1. ZrGe2 (Cmcm): r²SCAN imaginary dielectric function ε2 (interband only) at 0.5 eV 43, imaginary dielectric function ε2 (interband only) at 0.75 eV 38, imaginary dielectric function ε2 (interband only) at 1 eV 33, imaginary dielectric function ε2 (interband only) at 1.25 eV 31, imaginary dielectric function ε2 (interband only) at 1.5 eV 29, imaginary dielectric function ε2 (interband only) at 2 eV 27
2. BaSrAgSn (F-43m): r²SCAN imaginary dielectric function ε2 (interband only) at 0.5 eV 25, imaginary dielectric function ε2 (interband only) at 0.75 eV 7.0, imaginary dielectric function ε2 (interband only) at 1 eV 7.5, imaginary dielectric function ε2 (interband only) at 1.25 eV 8.5, imaginary dielectric function ε2 (interband only) at 1.5 eV 14, imaginary dielectric function ε2 (interband only) at 2 eV 9.6
3. PdNi (Pmma, No. 51): r²SCAN imaginary dielectric function ε2 (interband only) at 3 eV 12, imaginary dielectric function ε2 (interband only) at 5 eV 5.3
4. Pd2TmGe (Pnma, No. 62): r²SCAN imaginary dielectric function ε2 (interband only) at 3 eV 12, imaginary dielectric function ε2 (interband only) at 5 eV 7.3
5. BiZr2Sc (Cmcm, No. 63): r²SCAN imaginary dielectric function ε2 (interband only) at 0.5 eV 40, imaginary dielectric function ε2 (interband only) at 0.75 eV 38, imaginary dielectric function ε2 (interband only) at 1 eV 28, imaginary dielectric function ε2 (interband only) at 1.25 eV 23, imaginary dielectric function ε2 (interband only) at 1.5 eV 20, imaginary dielectric function ε2 (interband only) at 2 eV 15
6. Ir4TbB4 (P42/n, No. 86): r²SCAN imaginary dielectric function ε2 (interband only) at 3 eV 14, imaginary dielectric function ε2 (interband only) at 5 eV 10
7. CuSc3Si2 (Pnma, No. 62): r²SCAN imaginary dielectric function ε2 (interband only) at 3 eV 9.5, imaginary dielectric function ε2 (interband only) at 5 eV 9.6
8. ZnCu5Si (Cmcm, No. 63): r²SCAN imaginary dielectric function ε2 (interband only) at 3 eV 10, imaginary dielectric function ε2 (interband only) at 5 eV 6.5
9. Ti5SiSb2 (I4/mcm, No. 140): r²SCAN imaginary dielectric function ε2 (interband only) at 0.5 eV 61, imaginary dielectric function ε2 (interband only) at 0.75 eV 48, imaginary dielectric function ε2 (interband only) at 1 eV 34, imaginary dielectric function ε2 (interband only) at 1.25 eV 26, imaginary dielectric function ε2 (interband only) at 1.5 eV 22, imaginary dielectric function ε2 (interband only) at 2 eV 14
10. SrPd9Sb2 (I41/amd): r²SCAN imaginary dielectric function ε2 (interband only) at 0.5 eV 86, imaginary dielectric function ε2 (interband only) at 0.75 eV 49, imaginary dielectric function ε2 (interband only) at 1 eV 31, imaginary dielectric function ε2 (interband only) at 1.25 eV 31, imaginary dielectric function ε2 (interband only) at 1.5 eV 26, imaginary dielectric function ε2 (interband only) at 2 eV 18
11. Pd3Ag3Se8 (R-3m, No. 166): r²SCAN imaginary dielectric function ε2 (interband only) at 3 eV 8.9, imaginary dielectric function ε2 (interband only) at 5 eV 3.2
12. Remeika phase Sn13Rh4La3: r²SCAN imaginary dielectric function ε2 (interband only) at 3 eV 20, imaginary dielectric function ε2 (interband only) at 5 eV 7.9
13. KNa2Hg4 (I4/mmm): r²SCAN imaginary dielectric function ε2 (interband only) at 3 eV 13, imaginary dielectric function ε2 (interband only) at 5 eV 2.5
14. Ag2IrMg2 (I4/mmm, No. 139): r²SCAN imaginary dielectric function ε2 (interband only) at 0.5 eV 40, imaginary dielectric function ε2 (interband only) at 0.75 eV 23, imaginary dielectric function ε2 (interband only) at 1 eV 27, imaginary dielectric function ε2 (interband only) at 1.25 eV 26, imaginary dielectric function ε2 (interband only) at 1.5 eV 27, imaginary dielectric function ε2 (interband only) at 2 eV 12
15. Ga2Pt2ZrCa (P-3m1, No. 164): r²SCAN imaginary dielectric function ε2 (interband only) at 3 eV 15, imaginary dielectric function ε2 (interband only) at 5 eV 7.4
16. Y6AgTe5 (C2/m): r2SCAN+rVV10 imaginary dielectric function ε2 (interband only) at 0.5 eV 38, imaginary dielectric function ε2 (interband only) at 0.75 eV 33, imaginary dielectric function ε2 (interband only) at 1 eV 27, imaginary dielectric function ε2 (interband only) at 1.25 eV 17, imaginary dielectric function ε2 (interband only) at 1.5 eV 12, imaginary dielectric function ε2 (interband only) at 2 eV 6.7